trigonal KNiAu3(CN)6 in P312, no. 149 by r²SCAN shifted to the HSE06 gap => onset of direct absorption at 1 per μm 2.89 eV, theoretical onset above band gap 0.03 eV, onset of direct absorption at 10 per μm 3.22 eV, direct absorption at 589 nm 0.00 per μm, efficiency of an ideal solar cell 0.5 μm thick by direct absorption 5.7 %
rhombohedral MgNi3Si6 in R-3m, no. 166 by DFT (r2SCAN) => permittivity at 633 nm (ε1) 7.5, permittivity at 633 nm (ε2) 15
monoclinic In8Bi3 in C2/m, no. 12 by r²SCAN+rVV10 => unscreened plasma energy of free electrons 6.88 eV, least unscreened plasma energy over polarisations 6.69 eV, lowest plasmon 11.20 eV, plasmonic quality −ε1/ε2 at 633 nm 0.96, sunlight absorbed by an opaque piece 18 %, daylight through a 10 nm film 12 %
SrHf(AsO4)2 in P-3 by DFT (r2SCAN) => electron effective mass 0.54 m_e